{"formula": "hafnium niobium selenide HfNbSe₄", "sg": "P2/m, monoclinic", "case": "freestanding sheet, 2 layers thick", "xc": "PBE", "density of states within about 0.2 eV of the Fermi level [states/eV per atom]": 0.429}
{"formula": "osbornite (titanium nitride)", "case": "(001) facet, 8.4 Å thin film", "xc": "r2SCAN", "density of states within about 0.2 eV of the Fermi level [states/eV per atom]": 0.514}
{"formula": "HgAg₃ intermetallic", "sg": "Pm-3m, cubic", "case": "(111) facet, 4.7 Å thin film", "xc": "LDA (VWN)+SOC", "density of states within about 0.2 eV of the Fermi level [states/eV per atom]": 0.390}
{"formula": "TiTaSiGe", "sg": "Cm", "case": "(010) surface, 3.6 Å film", "xc": "optB86b-vdW", "density of states within about 0.2 eV of the Fermi level [states/eV per atom]": 1.057}
{"formula": "tungsten", "sg": "Im-3m, cubic", "case": "(110) facet, 17.9 Å thin film", "xc": "r2SCAN", "density of states within about 0.2 eV of the Fermi level [states/eV per atom]": 0.540}
{"formula": "hexagonal molybdenum phosphide", "case": "(11-20) facet, 4.9 Å thin film", "xc": "optB86b-vdW", "remark": "doubtful", "density of states within about 0.2 eV of the Fermi level [states/eV per atom]": 0.390}
{"formula": "COV₂", "sg": "R-3m, rhombohedral", "case": "(11-20) facet, 4.4 Å thin film", "xc": "PBEsol", "density of states within about 0.2 eV of the Fermi level [states/eV per atom]": 0.840}
{"formula": "Ru", "case": "(10-10) film, about 7 Å thick, with Ir for the outermost Ru", "xc": "PBEsol", "density of states within about 0.2 eV of the Fermi level [states/eV per atom]": 1.002}
{"formula": "MoPt2-type Pt₂V", "case": "(001) facet, 12.6 Å thin film", "xc": "PBEsol", "density of states within about 0.2 eV of the Fermi level [states/eV per atom]": 1.168}
{"formula": "Co₃Al₈ intermetallic", "sg": "C2/m, monoclinic", "case": "(100) facet, 12.1 Å thin film", "xc": "PBEsol", "density of states within about 0.2 eV of the Fermi level [states/eV per atom]": 0.378}
{"formula": "IrCu₅Al₄ intermetallic", "sg": "C2/m, monoclinic", "case": "(010) facet, 6.0 Å thin film", "xc": "PBE", "density of states within about 0.2 eV of the Fermi level [states/eV per atom]": 0.433}
{"formula": "GeLaPt₂Si", "case": "(010)-oriented film, thickness ≈ 11 Å, indexed as {100} in the underlying tetragonal cell, Sc substituted for the outermost La", "xc": "BLYP", "density of states within about 0.2 eV of the Fermi level [states/eV per atom]": 0.522}
{"formula": "Fe₃Co intermetallic", "sg": "Cmmm, orthorhombic", "case": "(010) facet, 4.0 Å thin film", "xc": "PBEsol", "density of states within about 0.2 eV of the Fermi level [states/eV per atom]": 1.027, "spin polarisation near the Fermi level [%]": -55.31, "largest spin moment on one atom [μB]": 2.735}
{"formula": "PtCu₂ intermetallic", "sg": "P2₁/m, monoclinic", "case": "(010) facet, 5.4 Å thin film", "xc": "PBEsol", "density of states within about 0.2 eV of the Fermi level [states/eV per atom]": 0.498}
{"formula": "RuCuAl₄ intermetallic", "sg": "I422, tetragonal", "case": "(100) facet, 11.9 Å thin film", "xc": "LDA", "density of states within about 0.2 eV of the Fermi level [states/eV per atom]": 0.470}
{"formula": "titanium tantalum cobalt silicide TiTaCo₂Si₂", "sg": "Pmn2₁, orthorhombic", "case": "(100) facet, 5.5 Å thin film", "xc": "PBEsol", "density of states within about 0.2 eV of the Fermi level [states/eV per atom]": 0.903}